LaAuZnAs2 [P3m1] was studied in WC, where its N(E) within ~0.2 eV of E_F equals 0.067 states/eV per atom. SrLaPt2Zn2 [P-3m1, #164] was studied in GGA-PBEsol (remark: doubtful), where its N(E) within ~0.2 eV of E_F equals 0.570 states/eV per atom. Within r²SCAN, ScZrW4 [F-43m, #216] (-2.25% equibiaxial strain in (111)) is found to have a N(E) within ~0.2 eV of E_F of 0.647 states/eV per atom, a strain energy of 21.58 meV/atom and an average in-plane stress (tensile positive) of -8.616 GPa. Within SCAN, RuCuAl6 [Fm-3m] (remark: doubtful) is found to have a N(E) within ~0.2 eV of E_F of 0.368 states/eV per atom. Within vdW-DF-cx, HfTa2VC3 [R3m, #160] is found to have a N(E) within ~0.2 eV of E_F of 0.630 states/eV per atom. Within LDA, MgTaCu4 [F-43m, #216] is found to have a N(E) within ~0.2 eV of E_F of 0.708 states/eV per atom. Within r²SCAN+rVV10, chromium monophosphide (CrP) [Cmcm, #63] is found to have a N(E) within ~0.2 eV of E_F of 0.846 states/eV per atom and a mean Fermi velocity ⟨v_F⟩ of 2.712 10⁵ m/s. SrSbAs [Cmcm, #63] (with the lattice vectors of SrBiAs) was studied in GGA-PBEsol (remark: doubtful), where its N(E) within ~0.2 eV of E_F equals 0.329 states/eV per atom. CaYSi2 [Amm2] was studied in GGA-PBEsol, where its N(E) within ~0.2 eV of E_F equals 0.560 states/eV per atom, its mean Fermi velocity ⟨v_F⟩ equals 3.450 10⁵ m/s, its polycrystalline shear modulus in the Voigt-Reuss-Hill approximation equals 54.16 GPa, its Young's modulus (Voigt–Reuss–Hill average) equals 131.1 GPa, its direction-averaged Drude plasma frequency equals 3.214 eV and its direction-averaged resistivity scaling figure of merit (ρ_0λ) equals 19.40 10⁻¹⁶ Ω m². Within optB88-vdW, W2AlC [P63/mmc, #194] (-1.5% equibiaxial strain in (10-10)) is found to have a N(E) within ~0.2 eV of E_F of 0.620 states/eV per atom, a strain energy of 6.795 meV/atom and an average in-plane stress (tensile positive) of -5.867 GPa. NiAu3 [P4/mmm, #123] was studied in LDA, where its N(E) within ~0.2 eV of E_F equals 0.607 states/eV per atom, its mean Fermi velocity ⟨v_F⟩ equals 4.410 10⁵ m/s, its direction-averaged Drude plasma frequency equals 5.878 eV, its basal-plane Drude plasma energy ħω_p equals 5.807 eV, its intraband plasma frequency ω_p (E ∥ c) equals 6.019 eV and its direction-averaged resistivity scaling figure of merit (ρ_0λ) equals 10.04 10⁻¹⁶ Ω m². tetragonal GeP [I4mm] was studied in GGA-PBEsol, where its N(E) within ~0.2 eV of E_F equals 0.200 states/eV per atom, its mean Fermi velocity ⟨v_F⟩ equals 15.17 10⁵ m/s, its polycrystalline shear modulus in the Voigt-Reuss-Hill approximation equals 60.97 GPa, its Young's modulus (Voigt–Reuss–Hill average) equals 148.8 GPa, its C11 equals 235.6 GPa and its C12 equals 55.04 GPa. MgCuPdZn [F-43m, #216] was studied in WC, where its N(E) within ~0.2 eV of E_F equals 0.324 states/eV per atom and its mean Fermi velocity ⟨v_F⟩ equals 10.60 10⁵ m/s. RhCu5 [P4/mmm, #123] was studied in HSEsol, where its N(E) within ~0.2 eV of E_F equals 0.393 states/eV per atom. Within MS0, Zr2AgIn [Cmmm, #65] is found to have a N(E) within ~0.2 eV of E_F of 0.832 states/eV per atom and a mean Fermi velocity ⟨v_F⟩ of 4.615 10⁵ m/s. BaNi [P63/mmc, #194] was studied in GGA-PBEsol, where its N(E) within ~0.2 eV of E_F equals 0.748 states/eV per atom. Within GGA-PBEsol, Y3InO [Pm-3m, #221] (with the lattice vectors of Y3AlO) is found to have a N(E) within ~0.2 eV of E_F of 0.520 states/eV per atom, a direction-averaged Drude plasma frequency of 3.991 eV and a direction-averaged resistivity scaling figure of merit (ρ_0λ) of 15.44 10⁻¹⁶ Ω m². Mg2LaS3 [P-3m1, #164] was studied in r²SCAN, where its N(E) within ~0.2 eV of E_F equals 0.292 states/eV per atom. Within GGA-PBEsol, Rh2CdPb3 [Fmmm, #69] is found to have a N(E) within ~0.2 eV of E_F of 0.766 states/eV per atom, a polycrystalline shear modulus in the Voigt-Reuss-Hill approximation of 17.82 GPa, a Young's modulus (Voigt–Reuss–Hill average) of 50.04 GPa, an isotropic Poisson ratio (VRH) of 0.404, a longitudinal wave speed c_L in a polycrystal of 3.118 km s⁻¹ and a polycrystalline transverse sound velocity of 1.253 km s⁻¹. AgCu2SbTe4 [I-42m, #121] (+0.75% equibiaxial strain in (110)) was studied in vdW-DF-cx, where its N(E) within ~0.2 eV of E_F equals 0.255 states/eV per atom. Within HISS, AlB2-type zirconium diboride (shear strain of +1.5% between the [0001] and [1-100] directions) is found to have a N(E) within ~0.2 eV of E_F of 0.080 states/eV per atom, a strain energy of 2.060 meV/atom and a shear stress component of 4.359 GPa. ZrTaNb2 [Fm-3m, #225] was studied in r²SCAN, where its N(E) within ~0.2 eV of E_F equals 1.566 states/eV per atom, its mean Fermi velocity ⟨v_F⟩ equals 4.614 10⁵ m/s, its direction-averaged Drude plasma frequency equals 7.617 eV and its direction-averaged resistivity scaling figure of merit (ρ_0λ) equals 4.599 10⁻¹⁶ Ω m². Within r²SCAN, SrCa2Au3 [P4/mmm, #123] (with the lattice vectors of SrCa2Zn3) is found to have a N(E) within ~0.2 eV of E_F of 0.695 states/eV per atom, a direction-averaged Drude plasma frequency of 5.766 eV, a basal-plane Drude plasma energy ħω_p of 6.005 eV, an intraband plasma frequency ω_p (E ∥ c) of 5.253 eV, a direction-averaged resistivity scaling figure of merit (ρ_0λ) of 10.95 10⁻¹⁶ Ω m² and an in-plane ρ_0 × λ (⊥ c) of 10.30 10⁻¹⁶ Ω m². Within AM05, MoNi [P4/nmm, #129] (with the lattice vectors of TaNi) is found to have a N(E) within ~0.2 eV of E_F of 1.454 states/eV per atom and a mean Fermi velocity ⟨v_F⟩ of 2.028 10⁵ m/s.